DFT results

Crystal  Space group  System  Functional  Remark  Highest zone-center phonon [cm⁻¹]  experimental value
Ca6SO2I6  P-31m, #162  -  SevenNet-l3i5+D3(BJ) (machine-learned potential)  without LO-TO splitting  285  -
NbCu2Co  P4/mmm, #123  -  DFT-PBEsol  without LO-TO splitting  247  -
Sc5HfAg4  P4/mmm, #123  -  DFT-PBEsol  without LO-TO splitting  210  -
LuFeZn4  F-43m, #216  -  DFT-PBEsol  without LO-TO splitting  330  -
LiGaSTe  Cc, #9  -  DFT-PBEsol  without LO-TO splitting  382  -
TaNbPt  P4/nmm, #129  -  SevenNet-l3i5 (machine-learned potential)  without LO-TO splitting  205  -
BeAg2SnS4  I-42m, #121  -  DFT-PBEsol  without LO-TO splitting  556  -
Sc2Nb2O7  Fd-3m, #227  -  MACE-MPA-0 (machine-learned potential)  without LO-TO splitting  650  -
AlPt2Cu5  C2/m, #12  -  EAM (force field)  without LO-TO splitting  300  -
FeIr2Al3  P4/mmm  -  DFT-PBEsol  without LO-TO splitting  424  -
LaBiCu2O4  P-3m1, #164  -  DFT-PBEsol  without LO-TO splitting  701  -
α-As  -  -1% strain applied along the [1-100] axis  rVV10  without LO-TO splitting  247  unstrained As (R-3m): highest zone-centre phonon = 257 cm⁻¹ (A1g mode, crystalline As, Raman spectroscopy)
Sr3Mg2Ag2Sb4  P-3m1, #164  -  PET-MAD-S 1.6 (machine-learned potential)  without LO-TO splitting  250  -
Au2Pb  Fd-3m  -0.5% biaxial strain in the (001) plane  DFT (LDA)  without LO-TO splitting  221  -
LaCoAuGa2  P4/nmm, #129  -  HSEsol  without LO-TO splitting  253  -
Mg4Hg3S6Se  R3m  -  PET-OMat-S (machine-learned potential)  without LO-TO splitting  367  -
Ag2Ni  P-3m1, #164  -  PET-OMat-S (machine-learned potential)  without LO-TO splitting  214  -
Pb4Sn2S3Se3  Cm  -  PET-OMAD-S (machine-learned potential)  without LO-TO splitting  205  -
Rb3AgH4  Imm2, #44  -  PET-OMat-S (machine-learned potential)  without LO-TO splitting  1288  -
MgPd2Ag  Fm-3m  -  DFT-PBEsol  without LO-TO splitting  253  -
YCuF6  R-3m  -  DFT-PBEsol  doubtful; without LO-TO splitting  589  -
Na2SnI4  Cmmm, #65  -  DFT-PBEsol  without LO-TO splitting  164  -
MnFeCo3Ni3  C2/m, #12  -  DFT-PBEsol  without LO-TO splitting  319  -
ZrCuSi  P63/mmc, #194  -  HSE12s  without LO-TO splitting  376  -